Computed values

Formula & Symmetry & Case & Functional & Result \\
\hline
In2CN & R-3m, #166 & on the lattice of Sc2CN & DFT-PBE & elastic tensor component C13 161.1 GPa; elastic tensor component C33 363.9 GPa; elastic tensor component C44 105.3 GPa; Voigt-Reuss-Hill Poisson ratio ν_VRH 0.308; longitudinal sound velocity v_l (polycrystalline) 6.463 km/s; transverse sound velocity v_t of the polycrystalline aggregate 3.403 km/s \\
YScGa2N4 & Cm, #8 & at 9 GPa & PET-OMAD-S (machine-learned potential) & atomic volume 11 A^3/atom \\